First-principles data

- hydroxylated (101) face of α-cristobalite SiO2 with 4.9 OH nm⁻² present as single silanols, band of the symmetric N-C stretch of CH3 bonded to N (mixed with the rock of CH3 bonded to N; one mode per cell) at the reacting site after the step O-H* + Mo(NtBu)2(NMe2)2 → O-Mo(NtBu)2(NMe2)* + HNMe2, lateral cell size 1.6 nm²: GGA-PBEsol (remark: the product may have lower forms) mean length of the stretching bonds 1.449 Å
- β-Si3N4(0001) covered with NH2 (6.0 nm⁻²) and NH (6.0 nm⁻²), band of the symmetric N-H stretch of hydrogen-bonded NH2 bonded to Si (one mode per cell) at the reacting site after the step N-H* + Hf(MeCp)2Me(OMe) → N-Hf(MeCp)2(OMe)* + CH4, lateral cell size 1.5 nm²: r2SCAN+rVV10 (remark: the product may have lower forms) mean length of the stretching bonds 1.011 Å, Cartesian force constant between the bond's two atoms (along the bond) 41.6 eV/Å², hydrogen-bond length from H to N 2.11 Å
- otherwise H-terminated Si(001)-2×1, band of the antisymmetric C-H stretch of CH3 bonded to Ge (2 modes per cell) at the reacting site after the step SiH3CH3(g) → SiH3* + CH3* (at the two atoms of one dimer (bare Ge and bare Ge)), lateral cell size 2.4 nm²: r2SCAN+rVV10 (remark: the product may have lower forms) mean length of the stretching bonds 1.091 Å, Cartesian force constant between the bond's two atoms (along the bond) 30.9 eV/Å²
- OH-terminated α-Al2O3(0001) with 15.3 bridging OH nm⁻², band of the antisymmetric Hf-Cl stretch of Cl bonded to Hf (one mode per cell) at the reacting site after the step O-H* + HfCl4 → O-HfCl3* + HCl, lateral cell size 1.4 nm²: GGA-PBEsol (remark: the product may have lower forms) mean length of the stretching bonds 2.404 Å
- hydroxylated m-HfO2(-111) with 2.3 terminal and 2.3 bridging OH groups per nm², band of the O-H stretch of OH bonded to two Hf (one mode per cell) at the reacting site after the step OH* + EtSH → SEt* + H2O, lateral cell size 1.3 nm²: r2SCAN+rVV10 (remark: the product may have lower forms) mean length of the stretching bonds 0.963 Å, Cartesian force constant between the bond's two atoms (along the bond) 48.9 eV/Å²